the [Sc(C$_3$H$_2$O$_4$)$_2$(H$_2$O)$_2$]⁻ anion in water (octahedral, singlet, ligand bound by 4 carboxyl O; ligand, in any protonation state: malonate) was studied in B3LYP-D4/C-PCM with no outer waters, where its shortest Sc–ligand bond distance among the carboxyl O donors equals 2.051 Å, its longest bond distance between Sc and a carboxyl O of the ligand equals 2.077 Å, its shortest scandium–water bond length equals 2.206 Å and its longest Sc–O(aqua) distance equals 2.223 Å.